First-principles data

| compound | space group | system | functional | remark | result | measured |
|---|---|---|---|---|---|---|
| CuPt-ordered Al0.5Ga0.5As | - | - | hybrid DFT (HSE06) | - | density ρ 4.474 g cm⁻³; average nearest-neighbor distance ⟨d_NN⟩ 2.457 Å; lattice parameter a 4.015 Å; unit-cell edge length c 19.66 Å; average distance from Al to its 4 nearest neighbors 2.456 Å | - |
| CaYSeS | P4/mmm, no. 123 | 1 + 1 superlattice | DFT (r2SCAN) | - | ΔE_f -2.25 eV atom⁻¹ | - |
| La2SeSF2 | P4mm | 1 + 1 superlattice | RPA@r2SCAN | - | ΔE_f -3.28 eV atom⁻¹ | - |
| ordered HgSn0.5Ge0.5P2 | I-4, no. 82 | - | MACE-MPA-0 (machine-learned potential) | - | V/N 24.4 Å³ per atom | - |
| K2FeRuO6 (potassium iron ruthenium oxide) | R-3m, no. 166 | 2 + 2 superlattice | DFT (PBEsol) | - | V/N 11.3 Å³ per atom | - |
| Ca-Pt-Cd compound Ca2Pt2Cd | Immm, no. 71 | - | r2SCAN-L | doubtful: it includes the strain energy of another functional's geometry | ΔE_f -0.87 eV atom⁻¹ | - |
| CuAgAl2O4 (copper silver aluminum oxide) | R-3m, no. 166 | 1 + 1 superlattice | DFT (r2SCAN) | - | V/N 10.5 Å³ per atom | - |
| Cr-Pt compound CrPt | P4/mmm, no. 123 | - | optB86b-vdW | - | ΔE_f -0.13 eV atom⁻¹ | - |
| NiAs-type MgTe | P63/mmc, no. 194 | - | DFT (r2SCAN) | - | lattice parameter a 4.208 Å; unit-cell edge length c 6.865 Å; density ρ 4.792 g cm⁻³; average nearest-neighbor distance ⟨d_NN⟩ 2.975 Å; average distance from Mg to its 6 nearest neighbors 2.975 Å | MgTe (wurtzite, P63mc): density = 3.85 g/cm³ |
| Mg2GeSiN4 | I-4 | - | BLYP | doubtful | directionally averaged hole effective mass (harmonic mean) 1.452 m₀ | - |
| Sc2Co3Ir3B4 (scandium cobalt iridium boride) | P6/mmm, no. 191 | 2 + 2 superlattice | mBEEF | doubtful: it includes the strain energy of another functional's geometry | ΔE_f -0.53 eV atom⁻¹ | - |
| Co2InS2 | I4/mmm | - | DFT (PBEsol) | - | DOS within ~0.4 eV of E_F 0.753 states/eV per atom; DOS spin polarization near E_F 16.89 %; largest single-site spin moment (m_max) 0.723 Bohr magnetons | - |
| ScSbIn2O6 | R3, no. 146 | 1 + 1 superlattice | MACE-MPA-0 (machine-learned potential) | - | arithmetic mean of the Voigt and Reuss shear moduli 32.39 GPa; Hill-averaged Young's modulus 89.05 GPa; max. Γ phonon freq. (computed cell) 567.7 cm⁻¹; Poisson's ratio from the Hill-averaged bulk and shear moduli 0.375; longitudinal sound velocity v_l (polycrystalline) 5.171 km/s; v_t (polycrystal) 2.314 km/s | - |
| NaLiCa2Cl6 | R3 | 1 + 1 superlattice | DFT (PBEsol) | - | ΔE_f -2.20 eV atom⁻¹ | - |
| LuOBr | - | freestanding sheet, two layers, parallel, Br over O | rVV10 | - | ionisation energy 7.15 eV | - |
| Ba2CrWNi2As4 | C222 | 1 + 1 superlattice | DFT (PBEsol) | - | density ρ 7.513 g cm⁻³; average nearest-neighbor distance ⟨d_NN⟩ 2.611 Å; lattice parameter a 5.592 Å; lattice constant b 13.11 Å; unit-cell edge length c 5.592 Å; average distance from Cr to its 4 nearest neighbors 2.431 Å | - |